Simulation summary

Compound & Space group & Case & Theory & Result \\
\hline
layered perovskite Sr2MoO4 & I4/mmm & - & PET-OMat-S (machine-learned potential) & volume 15 A^3/atom \\
orthorhombic Al4PSb3 & Pmm2 & (001) in-plane biaxial strain of -1% & GGA-PBEsol & orientationally averaged effective hole mass (harmonic average) 0.314 m0; E(ε) − E(0) 1.554 meV per atom; half-trace of the in-plane stress tensor (compression negative) -0.917 GPa \\